Computed values

Q: What does ωB97X-D3(BJ) give for the transition state of the gas-phase addition MoO2(acac)2 + BCl3 → MoO(BCl2O)(acac)2Cl (singlet path, step 1 of 2; acac: acetylacetonate)?
A: The r(B–Cl) of the scissile bond is 1.94 Å, the Mayer bond order of the reaction's scissile B–Cl bond is 0.76, the Mo-Cl internuclear distance for the bond formed in going from reactants to products is 2.77 Å, the molybdenum-chlorine bond order from Mayer analysis for the bond that the reaction forms is 0.57, the B-O internuclear distance for the bond formed in going from reactants to products is 1.45 Å and the boron-oxygen bond order from Mayer analysis for the bond that the reaction forms is 0.95.

Q: What does ωB97X-D3(BJ) give for a ligand-transfer intermediate in the gas-phase reaction InCl3 + BBr3 → InBrCl2 + BBr2Cl (singlet, with both the reactant and the product bonds)?
A: The B-Cl internuclear distance for the bond formed in going from reactants to products is 1.93 Å and the boron-chlorine bond order from Mayer analysis for the bond that the reaction forms is 0.89.